First-principles data

Mg$_5$Zn (P4/mmm, No. 123) was studied in r2SCAN meta-GGA, where its L* (CIELAB colour) equals 97, its CIELAB a* equals 0.00, its b* (CIELAB color) equals 0.00 and its chroma (C*$_{ab}$) equals 0.00.
Within r2SCAN+rVV10, Na$_2$SrThS$_4$ (P2/m, No. 10) is found to have an effective mass m$_n$* for electrons 2° away from [101] of 0.65 m0, an electron m* (∥ b) of 0.67 m0 and a conduction-band effective mass along the [10−1] axis of 2.8 m0.
Ba$_3$Cu$_3$Si$_2$ (R-3m, No. 166) was studied in r2SCAN meta-GGA, where its Ba 5d partial density of states at the Fermi level per eV per Ba atom equals 0.75, its Cu 3d partial density of states at the Fermi level per eV per Cu atom equals 0.054 and its Si 3p partial density of states at the Fermi level per eV per Si atom equals 0.14.
Ba$_2$Ti$_3$Nb$_4$O$_{18}$ (P2$_1$/c, No. 14) was studied in r2SCAN meta-GGA, where its hole mass 10° off the a-axis equals 6.8 m0, its m$_h$* (∥ b) equals 20 m0 and its effective hole mass along a direction tilted 10° from the normal to the a–b plane equals 23 m0.
Within r2SCAN meta-GGA, Sr$_2$Cu$_{15}$Ga$_2$ (R-3m, No. 166) is found to have a real part of the dielectric function at 633 nm of -12 and an imaginary part of the dielectric function at 633 nm of 12.
La$_6$As$_3$TeSe$_2$ (C2/m, No. 12) was studied in r2SCAN+rVV10, where its occupied As 4p band centre relative to E$_F$ equals -2.61 eV, its Te 5s orbital occupancy per atom equals 1.6, its occupied Te 5s band centre relative to E$_F$ equals -12.06 eV, its Te 5p orbital occupancy per atom equals 4.4, its occupied Te 5p band centre relative to E$_F$ equals -3.81 eV and its Se 4p orbital occupancy per atom equals 4.6.
Na$_2$V$_3$SeS$_6$ (Amm2, No. 38) was studied in r2SCAN meta-GGA, where its c-axis hole effective mass equals 2.4 m0, its hole eff. mass (a direction) equals 3.5 m0 and its m$_h$* (∥ b) equals 5.8 m0.
Zr$_2$Pd$_2$Cu$_2$InGa (P-4m2, No. 115) was studied in r2SCAN meta-GGA, where its Cu quadrupolar coupling constant C$_Q$ (absolute value) equals 3.09 MHz, its highest NQR transition frequency for Cu equals 1.61 MHz, its electric field gradient V$_{zz}$ at In equals 0.01 ×10²¹ V/m², its electric field gradient V$_{zz}$ at Ga equals 0.42 ×10²¹ V/m², its quadrupole asymmetry parameter for gallium equals 0.00 and its Ga quadrupolar coupling constant C$_Q$ (absolute value) equals 1.75 MHz.
Within r2SCAN meta-GGA, Sc2ZrPt9 (P4/mmm) is found to have a volume of 16 Å3/atom.
Within r2SCAN meta-GGA, BeO (P63/m) is found to have a formation energy from the elements of -2.9 eV atom⁻¹. Experimentally, BeO (P63mc) has a formation enthalpy of -599 kJ/mol (298 K).
C$_8$H$_{12}$S$_2$ (Cmce, No. 64) was studied in r2SCAN+rVV10, where its energy separation between the two highest valence bands equals 0.40 eV.
Ca$_5$LaS$_6$ (C2/m, No. 12) was studied in r2SCAN meta-GGA, where its unscreened intraband plasma energy equals 2.87 eV, its lowest bulk plasmon energy equals 1.27 eV, its interband absorption onset energy equals 3.84 eV, its width of the transparent region above the plasmon frequency equals 2.58 eV, its solar absorptance of an opaque sample equals 73 % and its daylight transmittance of a 10 nm film equals 95 %.